Crystal  Case  Functional  Remark  ¹⁷O quadrupole coupling constant (C_Q) [MHz]
amorphous InGaZnO4 of low density (5.24 g/cm³)  O atom (bonded to 2 In, 1 Ga and 1 Zn at 1.87 to 2.56 Å), defect-free, quenched sample 5  HSE06 on r2SCAN geometries  such values missed their lab check; a learned potential made the glass  2.93